According to ωB97M-V//ωB97X-D3(BJ), the gas-phase ion-pair formation e⁻ + ZnMe(NMe2) → ZnMe⁻ + NMe2⁺ (rearranged) + e⁻ (remark: not checked against measurements) has a 0 K thermochemical threshold energy of 7.90 eV.

At the PBEsol ΔSCF on r2SCAN+rVV10 geometries level, an N atom (bonded to 2 C and Ta, and to Si of the surface; one of 2 alike) of intact adsorbed Ta(NMe2)5 on dried non-crystalline SiO2 with strained, surface-exposed Si and free OH at an areal density of 1.4 nm⁻² (coverage 0.69 per nm²) (remark: not checked against measurements; one small patch, and a learned potential made the glass; the surface is metastable, as it has a lower form; at best metastable, as a reacted form is lower) shows a ΔBE(N 1s) referenced to N with 2 C neighbors and one Ta neighbor in gaseous Ta(NMe2)5, 5-atom average of 1.52 eV.

According to PBEsol ΔSCF on r2SCAN geometries, an O atom (bonded to 3 Zr at 2.00 to 2.25 Å; 1.9 Å from the defect's centre; 5.3 Å into the amorphous ZrO2 from the electrode's outer plane) at an O vacancy (4.1 Å into the amorphous ZrO2 from the electrode's outer plane) in a stack of amorphous ZrO2 between TiN(001) electrodes with 5.2 more O per nm² (remark: atoms' shifts narrowly missed their lab check; one small model of the interface; includes a wider rearrangement of the stack; atoms move off their sites; a lower structure may be missing; the shift's zero is unsure by a few tenths of an eV) has an O 1s core-level shift (CLS) referenced to the average binding energy 3 to 5.5 Å from the metal in amorphous ZrO2 with the defect absent of -0.12 eV, a frozen-orbital (initial-state) contribution to the O 1s BE shift relative to the mean line of defect-free amorphous ZrO2 at 3–5.5 Å from the metal of -0.07 eV and a final-state relaxation contribution to the O 1s BE shift relative to the average for atoms 3 to 5.5 Å from the metal in pristine amorphous ZrO2 of -0.05 eV.

At the optB88-vdW//rev-vdW-DF2 level, decomposition of adsorbed Zn(C2H5)2 to adsorbed Zn(C2H5) and adsorbed C2H5 on the W(110) surface (remark: this method puts whole depositions too far uphill) shows a reaction energy at infinite separation of the adsorbed species of -0.72 eV.

According to DFT-r2SCAN, Si-doped GaAlAs2 (P-4m2, 1.4×10²¹ cm⁻³, 12.5% of Al sites substituted) (ordered alloy, periodic array of neutral dopants, at the undoped r2SCAN lattice, no spin-orbit coupling) (remark: not checked against measurements; the sampled k-points may miss some valleys) has an electron Fermi energy referenced to the conduction band edge of 0.500 eV.

According to DD-PBE0 on HSE06 geometries, Au_Ga in GaN (charge +1, spin 3/2, about C3v symmetry, nucleus: Ga with 4 N at 1.94 to 1.95 Å, 5.52 Å from the atom with the most spin, mean of 3 alike) (remark: the isotropic part lacks core polarization) has an isotropic hyperfine parameter a(⁶⁹Ga) of -2.44 MHz and an anisotropic part (A∥ − a_iso)/2 of the ⁶⁹Ga hyperfine interaction of 0.14 MHz.

At the LC-ωPBE-D3(BJ)/SMD//B3LYP-D4 level, H3O⁺-mediated Si–C bond hydrolysis in Si(OH)3–CH3 (low-k SiCOH cluster model) in aqueous solution (6 further explicit waters, etchant at 1 mol/L, dissociative path) (remark: this method missed its lab check; probably too high, as the hydronium must stay beside the bond) shows a Gibbs free energy of the reactant complex relative to the separated reactants at 25 °C of 23.8 kJ mol⁻¹, a Gibbs energy of the first transition state relative to the separated reactants (Si-C breaks and H transfer, 25 °C) of 175.7 kJ/mol, a Gibbs energy of the first intermediate relative to the separated reactants (with the bond broken and nothing in its place, 25 °C) of 147.6 kJ/mol, a ΔG‡(TS2, H transfer) measured from the separated reactants at 25 °C of 147.5 kJ mol⁻¹, a Gibbs energy of the second reaction intermediate referenced to the infinitely separated reactants (after bond scission, with no group in its place, 25 °C) of 134.1 kJ mol⁻¹ and a Gibbs free energy of the product complex relative to the separated reactants at 25 °C of -55.6 kJ mol⁻¹.

According to DFT-r2SCAN, the fcc Ir(111) / ~10 Å melt-quenched Ti3SiN4 / fcc Ir(111) junction (mean of 3 small samples, listed from the bottom up, close-packed rows parallel, the two leads aligned) (remark: this method missed its lab check; a learned potential made the glass; the film has at least partly crystallized; it has moments that may be an artifact) has a minimum rigid work of separation over all cuts of 3.92 J/m2 and a relaxed work of separation at the weakest unrelaxed cut of 2.71 J/m2.

According to rev-vdW-DF2//r2SCAN+rVV10, the reaction HCl(g) → HCl(surface, split or whole) on otherwise bare anatase TiO2(001) slab carrying 10.9 adsorbed HCl per nm² (1.28 nm² cell) (remark: not checked against measurements; a rebuilt layer, which a real surface needn't reach; the starting surface has a lower form) has a mean energy of reaction for building up this coverage from zero of -0.87 eV and an average reaction energy from 7.0 per nm² to this coverage of -0.43 eV.

At the RPBE on rescaled r2SCAN geometries level, an excess fluorine atom in a-Ta50Si20N30 (in one cell, at the highest saddle of the easiest endless path, with nearby atoms Ta 2.02, Si 2.27, Ta 2.36, Ta 2.50 Å away, without zero-point energy) (remark: not checked against measurements; for H in metallic glasses such barriers are mostly above the measured ones; a learned potential made the glass) shows an overall activation barrier per atom for permeation from F2 in the gas phase of -0.37 eV.

According to TASK on r2SCAN geometries, AlP (F-43m) with Ge on 1.56% of the Al sites (3.8×10²⁰ cm⁻³) (periodic array of neutral dopants, at the undoped r2SCAN lattice, no spin-orbit coupling) (remark: not checked against measurements; dopant states pin the Fermi level, so the carrier count is an estimate) has an EV(doped) − EV(undoped) with the host cores aligned of -0.010 eV, an unfolded spectral weight of the valence band maximum of 100 %, an atom-projected weight of Ge at the valence band edge EV of 0.2 %, a VBM spin splitting (minority − majority) of 0.005 eV, a ΔEC on doping (host-core aligned) of -0.021 eV and a conduction-band-edge spectral weight after doping of 99 %.

At the DLPNO-CCSD(T)/CBS//B3LYP-D4 plus ωB97M-V/SMD solvation level, the aqueous cleavage of the Ge-Si bond of GeH2F-SiH3 (a cluster model of SiGe) by water (3 further explicit waters, in pure water, direct path with no adduct) (remark: this method missed its lab check) shows a Gibbs free energy of the reactant complex relative to the separated reactants at 25 °C of 23.2 kJ mol⁻¹, a G(TS) − G(separated reactants) for Ge–O bond making, Ge–Si bond breaking and 3 H transfers at 25 °C of 182.7 kJ mol⁻¹ and a Gibbs free energy of the product complex relative to the separated reactants at 25 °C of -0.7 kJ mol⁻¹.

According to rev-vdW-DF2, the SiBr3I–TiSi2(131) adsorption system (Strukturbericht C54 substrate, Si/Ti termination, Miller indices in the a < b < c setting) (remark: an adsorbate has partly split; some starts fell apart, so it may be short-lived) has an adsorption-induced change in zero-point energy of -0.01 eV, a net adsorbate charge (Bader partitioning of the electron density) of -1.01 e, a change in work function due to adsorption of one adsorbate per 1.11 nm² of 0.83 eV and a highest-frequency harmonic mode of the adsorbate of 387 cm^-1.

According to rev-vdW-DF2, Ta(CH3O)5(NH)* dissociation into Ta(CH3O)5* + NH* on the nitrogen-terminated (10-11) surface of ε-TaN (remark: this method puts whole depositions too far uphill) has a reaction energy at infinite separation of the adsorbed species of -0.94 eV.

At the DFT-r2SCAN level, V_Zn–S_O in ZnO (charge -2, Cs symmetry, local vibrational mode: the 4th highest of 4 found about its light atoms, in a phonon gap) (remark: its lab check passed, but had no case like this) shows an isotopic shift of the harmonic frequency on replacing the defect's ³²S with ³⁴S of -2.3 cm^-1.

According to binary-encounter-Bethe (BEB) theory on G0W0 levels//ωB97X-D3(BJ), gaseous TiCp (name: (cyclopentadienyl)titanium) (remark: not checked against measurements; a ground state's spin is unsure) has an electron-impact total ionization cross section (TICS) at 8 eV of 1.02 Å², an electron-impact total ionization cross section (TICS) at 10 eV of 2.17 Å², an electron-impact total ionization cross section (TICS) at 12 eV of 3.52 Å², an electron-impact total ionization cross section (TICS) at 15 eV of 5.49 Å², an electron-impact total ionization cross section (TICS) at 20 eV of 8.80 Å² and an electron-impact total ionization cross section (TICS) at 30 eV of 13.2 Å².